Cs6Fe2O5 (space group Cm), K substituting for Cs (18-fold site), 1 in 12
functional: TASK
net spin moment of the cell: 0.000 μB
largest spin moment on one atom: 3.593 μB

C2Cr2Hf3N3 (space group R3m), P incorporated on the N sublattice (P_N) (site 1 of 3), site fraction 1/12
functional: HSE06
remark: doubtful
net spin moment of the cell: 19.77 μB

La2O9SiTi2 (space group C2/m), Hf incorporated on the La sublattice (Hf_La) (19-fold site), site fraction 1/4
functional: HSE06
remark: doubtful
net spin moment of the cell: 0.000 μB
largest spin moment on one atom: 0.366 μB

wurtz-stannite Cu2MgS4Si, Na incorporated on the Mg sublattice (Na_Mg), site fraction 1/4
functional: PBEsol
remark: doubtful
net spin moment of the cell: 0.195 μB
largest spin moment on one atom: 0.014 μB